First-principles data

B2 FeV by r2SCAN+rVV10 -> mass density 7.12 g/cm3, signed distance to the hull of all other phases (positive above) 56 meV atom⁻¹, cohesive energy per atom 4.98 eV/atom, electronic density of states at the Fermi level N(EF) 0.80 per eV per atom
corundum Ir₂O₃ by r²SCAN -> magnetic moment per atom 0.00 Bohr magnetons per atom
BaSb2 in Cmcm, (021) surface by GGA-PBE (remark: perhaps lowered by a distortion) -> surface energy γ 0.25 J/m^2
rhombohedral InSe by r2SCAN+rVV10 -> mass density 5.47 g/cm3, signed distance to the hull of all other phases (positive above) -42 meV atom⁻¹, cohesive energy per atom 3.33 eV/atom; vs experimental value: density 5.59 g/cm³ (rhombohedral)
Br–Si–CH₂–Si–F surface dimer by Quantum ESPRESSO (PBE, equivalent core) -> Si 2p XPS shift of the right-hand atom 1.13 eV
Al Σ5(310) STGB with Mg–Pd co-segregation by our DFT code (PBE) -> grain boundary energy -0.062 J/m^2, work of separation W_sep 1.84 J/m^2, grain boundary segregation energy -0.442 eV per solute
4 micron thick silicon with a doping level of 5E14/cm³ and containing Te-Al centers by VASP (PBE, one k-point) -> first defect level above the valence band maximum 0.834 eV, conduction band edge minus last level energy 0.321 eV, dark current density (log10) -19.3 A/cm²
1:1:1 Br/N/OH-terminated Si(111) surface (ε = +2.5%) by our DFT code (LDA) -> reaction energy for surface grafting 0.347 eV per site, ionization potential (IP) 5.12 eV, E_vac − E_CBM 4.81 eV